Simulation summary

amorphous In-Ga oxide (In:Ga = 1:2), O atom (neighbours Ga at 1.77 Å (which has 4 O), In at 2.01 Å (5 O)), defect-free, quenched sample 4, 1 eV broadening, energy scale calibrated to ZnO's measured peak; r2SCAN with half a core hole (remark: not checked against measurements; a learned potential made the glass); peak cross-section of the O K-edge absorption (1st of 2 peaks): 0.87 Mb; peak cross-section of the O K-edge absorption (2nd of 2 peaks): 1.01 Mb
reaction cyclo[CCCCHCH]* → CCHCHCC* on Al-terminated D023-ZrAl3(110); rev-vdW-DF2 (remark: not checked against measurements); reaction energy (each species adsorbed separately): 0.28 eV
reaction 3 Al(N(CH3)2)3(g) + 2 NiCp(NO)(g) + 9/2 H2(g) → Ni2Al3(s) + 2 CpH(g) + 3 HN(CH3)2(g) + 6 CH3NCH2(g) + 2 NH3(g) + 2 H2O(g); CCSD(T) with measured sublimation enthalpies and rev-vdW-DF2's formation energy of the solid; reaction enthalpy at 298 K: -0.13 eV
amorphous GeO2, reaction Ge-O + HBr → Ge-Br + H-O of one molecule with one Ge-O bond, at one 1.75 Å bond picked as typical, with the attacked Ge bonded to 4 O, and the leaving O to 2 Ge at an angle of 135° to the bond, with the molecule beside it, before it reacts; r2SCAN+rVV10 (remark: a learned potential made the glass); Bader charge of the attacked Ge: 2.53 e; Bader charge of the leaving O: -1.27 e; Bader charge of the molecule's Br: -0.13 e; Bader charge of the transferred H: 0.17 e
TiI4* + SiCl3* → TiI3* + SiCl3I* on the Si/Ti-terminated C54-TiSi2(131) surface, Miller indices referred to axes a < b < c; rev-vdW-DF2 (remark: this method puts whole depositions too far uphill; an adsorbate has partly split); reaction energy (each species adsorbed separately): 0.68 eV
exchange reaction MoF$_{5}$(g) + TiCl$_{4}$(g) → MoClF$_{4}$(g) + TiCl$_{3}$F(g); PW6B95-D3(BJ)//ωB97X-D3(BJ) (remark: not checked against measurements); reaction enthalpy at 298 K: -27.5 kJ/mol
Al(CH3CH(CH2)CH3)3 adsorbed on Al-terminated θ-CuAl2(001) precovered with 1.1 iPr-amd per nm², 1.83 nm² cell, iPr-amd: N,N'-diisopropylacetamidinate; rev-vdW-DF2 (remark: this method missed its lab check on clean surfaces; an adsorbed state may be short-lived; it binds differently on the clean surface); change in adsorption energy from the clean surface (positive if weaker): 0.48 eV
gaseous SiH3(hfac), name: (hexafluoroacetylacetonato)silane; G0W0@ωB97X-D3(BJ)//ωB97X-D3(BJ) (remark: not checked against measurements); binding energy of occupied level 25 (counted from the highest, with levels of like energy grouped): 26.4 eV; binding energy of occupied level 26 (counted from the highest, with levels of like energy grouped): 33.4 eV; binding energy of occupied level 27 (counted from the highest, with levels of like energy grouped): 38.6 eV